Within ωB97X-D3(BJ), the gas-phase GaH2(C2H5) + AlH3 ligand-exchange product complex before dissociation into GaH3 and AlH2(C2H5) (singlet) is found to have a Mayer bond order for the additional inter-reactant H-Al bond of 0.46 and a sum of Hirshfeld atomic charges Σq over the fragment from reactant 1 of -0.05 e.